Nb6AlSn (Pm-3); OFR2 (remark: doubtful: the cell and its end members may not have kept one structure); energy relative to the composition-weighted average of Nb3Al and Nb3Sn in their Pm-3n forms: 5.852 meV atom⁻¹